YPt2B [P6222]; DFT (r2SCAN); resistivity rise at 300 K: 0.38 % per K; resistivity at 77 K: 12 μΩ cm; resistivity of 8nm wire along best of three axes at 300 K: 68 μΩ cm; current weighted mean free path at 300 K: 11 nm; Drude lifetime at 300 K: 27 fs; electronic thermal conductivity by Wiedemann Franz at 300 K: 11 W/(m K)
CoSbTe [Pmn2_1]; DFT (r2SCAN); resistivity rise at 300 K: 0.38 % per K; resistivity at 77 K: 3.5 μΩ cm; resistivity of 8nm wire along best of three axes at 300 K: 62 μΩ cm; current weighted mean free path at 300 K: 24 nm; Drude lifetime at 300 K: 52 fs; electronic thermal conductivity by Wiedemann Franz at 300 K: 27 W/(m K)
211 MAX phase Ta2AlC; PBEsol with spin–orbit coupling; resistivity rise at 300 K: 0.41 % per K; resistivity at 77 K: 2.0 μΩ cm; resistivity of 8nm wire along best of three axes at 300 K: 19 μΩ cm; current weighted mean free path at 300 K: 9.3 nm; Drude lifetime at 300 K: 14 fs; electronic thermal conductivity by Wiedemann Franz at 300 K: 47 W/(m K)
Ca2NiPt2 intermetallic [Immm]; DFT (r2SCAN); resistivity rise at 300 K: 0.35 % per K; resistivity at 77 K: 2.6 μΩ cm; resistivity of 8nm wire along best of three axes at 300 K: 25 μΩ cm; current weighted mean free path at 300 K: 18 nm; Drude lifetime at 300 K: 29 fs; electronic thermal conductivity by Wiedemann Franz at 300 K: 51 W/(m K)
ThPt intermetallic [Cmcm]; PBEsol with spin–orbit coupling; resistivity rise at 300 K: 0.34 % per K; resistivity at 77 K: 4.0 μΩ cm; resistivity of 8nm wire along best of three axes at 300 K: 28 μΩ cm; current weighted mean free path at 300 K: 8.0 nm; Drude lifetime at 300 K: 13 fs; electronic thermal conductivity by Wiedemann Franz at 300 K: 40 W/(m K)
Mg4AuIn2 [I4/mmm]; PBEsol with spin–orbit coupling; resistivity rise at 300 K: 0.35 % per K; resistivity at 77 K: 1.7 μΩ cm; resistivity of 8nm wire along best of three axes at 300 K: 18 μΩ cm; current weighted mean free path at 300 K: 15 nm; Drude lifetime at 300 K: 13 fs; electronic thermal conductivity by Wiedemann Franz at 300 K: 84 W/(m K)
Sc2MgIr4Ga intermetallic [P4/mmm]; DFT (r2SCAN); resistivity rise at 300 K: 0.36 % per K; resistivity at 77 K: 1.0 μΩ cm; resistivity of 8nm wire along best of three axes at 300 K: 14 μΩ cm; current weighted mean free path at 300 K: 24 nm; Drude lifetime at 300 K: 28 fs; electronic thermal conductivity by Wiedemann Franz at 300 K: 120 W/(m K)
Pt2Sn3 [P63/mmc]; PBEsol with spin–orbit coupling; resistivity rise at 300 K: 0.34 % per K; resistivity at 77 K: 3.9 μΩ cm; resistivity of 8nm wire along best of three axes at 300 K: 27 μΩ cm; current weighted mean free path at 300 K: 9.2 nm; Drude lifetime at 300 K: 10 fs; electronic thermal conductivity by Wiedemann Franz at 300 K: 40 W/(m K)
scandium sulfide (Sc3S4) [C2/m]; DFT (r2SCAN); resistivity rise at 300 K: 0.39 % per K; resistivity at 77 K: 3.3 μΩ cm; resistivity of 8nm wire along best of three axes at 300 K: 47 μΩ cm; current weighted mean free path at 300 K: 8.2 nm; Drude lifetime at 300 K: 14 fs; electronic thermal conductivity by Wiedemann Franz at 300 K: 22 W/(m K)
NdMgPt intermetallic [P-62m]; DFT (r2SCAN); resistivity rise at 300 K: 0.35 % per K; resistivity at 77 K: 13 μΩ cm; resistivity of 8nm wire along best of three axes at 300 K: 46 μΩ cm; current weighted mean free path at 300 K: 3.1 nm; Drude lifetime at 300 K: 6.5 fs; electronic thermal conductivity by Wiedemann Franz at 300 K: 12 W/(m K)
full-Heusler Ni2HfSn [Fm-3m]; PBEsol with spin–orbit coupling; resistivity rise at 300 K: 0.34 % per K; resistivity at 77 K: 8.2 μΩ cm; resistivity of 8nm wire along best of three axes at 300 K: 53 μΩ cm; current weighted mean free path at 300 K: 3.8 nm; Drude lifetime at 300 K: 7.4 fs; electronic thermal conductivity by Wiedemann Franz at 300 K: 19 W/(m K)
Heusler Ni2ZnGe; DFT (r2SCAN); resistivity rise at 300 K: 0.35 % per K; resistivity at 77 K: 3.0 μΩ cm; resistivity of 8nm wire along best of three axes at 300 K: 27 μΩ cm; current weighted mean free path at 300 K: 6.3 nm; Drude lifetime at 300 K: 6.7 fs; electronic thermal conductivity by Wiedemann Franz at 300 K: 49 W/(m K)
PaPt3 intermetallic [P6_3/mmc]; PBEsol with spin–orbit coupling; resistivity rise at 300 K: 0.34 % per K; resistivity at 77 K: 7.0 μΩ cm; resistivity of 8nm wire along best of three axes at 300 K: 55 μΩ cm; current weighted mean free path at 300 K: 7.2 nm; Drude lifetime at 300 K: 15 fs; electronic thermal conductivity by Wiedemann Franz at 300 K: 22 W/(m K)
A15 V3Rh; DFT (r2SCAN); resistivity rise at 300 K: 0.39 % per K; resistivity at 77 K: 2.1 μΩ cm; resistivity of 8nm wire along best of three axes at 300 K: 37 μΩ cm; current weighted mean free path at 300 K: 6.3 nm; Drude lifetime at 300 K: 15 fs; electronic thermal conductivity by Wiedemann Franz at 300 K: 32 W/(m K)
L12 Cu3Al; DFT (r2SCAN); resistivity rise at 300 K: 0.37 % per K; resistivity at 77 K: 0.61 μΩ cm; resistivity of 8nm wire along best of three axes at 300 K: 13 μΩ cm; current weighted mean free path at 300 K: 19 nm; Drude lifetime at 300 K: 15 fs; electronic thermal conductivity by Wiedemann Franz at 300 K: 180 W/(m K)
CaMg5Ga2 intermetallic [Immm]; DFT (r2SCAN); resistivity rise at 300 K: 0.36 % per K; resistivity at 77 K: 2.4 μΩ cm; resistivity of 8nm wire along best of three axes at 300 K: 31 μΩ cm; current weighted mean free path at 300 K: 12 nm; Drude lifetime at 300 K: 14 fs; electronic thermal conductivity by Wiedemann Franz at 300 K: 48 W/(m K)
niobium silicide (Nb2Si) [I4/mcm]; DFT (r2SCAN); resistivity rise at 300 K: 0.37 % per K; resistivity at 77 K: 6.0 μΩ cm; resistivity of 8nm wire along best of three axes at 300 K: 41 μΩ cm; current weighted mean free path at 300 K: 4.5 nm; Drude lifetime at 300 K: 10 fs; electronic thermal conductivity by Wiedemann Franz at 300 K: 17 W/(m K)
DyRuAsO [P4/nmm]; DFT (r2SCAN); resistivity rise at 300 K: 0.36 % per K; resistivity at 77 K: 4.6 μΩ cm; resistivity of 8nm wire along best of three axes at 300 K: 35 μΩ cm; current weighted mean free path at 300 K: 11 nm; Drude lifetime at 300 K: 22 fs; electronic thermal conductivity by Wiedemann Franz at 300 K: 26 W/(m K)
HfPdAs [P-62m]; PBEsol with spin–orbit coupling; resistivity rise at 300 K: 0.35 % per K; resistivity at 77 K: 19 μΩ cm; resistivity of 8nm wire along best of three axes at 300 K: 93 μΩ cm; current weighted mean free path at 300 K: 2.5 nm; Drude lifetime at 300 K: 6.9 fs; electronic thermal conductivity by Wiedemann Franz at 300 K: 7.6 W/(m K)
Er2Mg2Ru [I4/mmm]; DFT (r2SCAN); resistivity rise at 300 K: 0.36 % per K; resistivity at 77 K: 1.8 μΩ cm; resistivity of 8nm wire along best of three axes at 300 K: 18 μΩ cm; current weighted mean free path at 300 K: 14 nm; Drude lifetime at 300 K: 19 fs; electronic thermal conductivity by Wiedemann Franz at 300 K: 64 W/(m K)
hafnium nickel copper silicide (HfNiCuSi2) [I-4m2]; PBEsol with spin–orbit coupling; resistivity rise at 300 K: 0.38 % per K; resistivity at 77 K: 1.7 μΩ cm; resistivity of 8nm wire along best of three axes at 300 K: 30 μΩ cm; current weighted mean free path at 300 K: 14 nm; Drude lifetime at 300 K: 22 fs; electronic thermal conductivity by Wiedemann Franz at 300 K: 62 W/(m K)
calcium copper phosphide (Ca2Cu6P5) [I4/mmm]; DFT (r2SCAN); resistivity rise at 300 K: 0.36 % per K; resistivity at 77 K: 7.1 μΩ cm; resistivity of 8nm wire along best of three axes at 300 K: 65 μΩ cm; current weighted mean free path at 300 K: 10 nm; Drude lifetime at 300 K: 13 fs; electronic thermal conductivity by Wiedemann Franz at 300 K: 19 W/(m K)
Ti2Ni-type Mg2Pd; DFT (r2SCAN); resistivity rise at 300 K: 0.36 % per K; resistivity at 77 K: 2.7 μΩ cm; resistivity of 8nm wire along best of three axes at 300 K: 35 μΩ cm; current weighted mean free path at 300 K: 11 nm; Drude lifetime at 300 K: 16 fs; electronic thermal conductivity by Wiedemann Franz at 300 K: 44 W/(m K)
TiP-type ZrP; DFT (r2SCAN); resistivity rise at 300 K: 0.39 % per K; resistivity at 77 K: 3.5 μΩ cm; resistivity of 8nm wire along best of three axes at 300 K: 47 μΩ cm; current weighted mean free path at 300 K: 9.1 nm; Drude lifetime at 300 K: 16 fs; electronic thermal conductivity by Wiedemann Franz at 300 K: 25 W/(m K)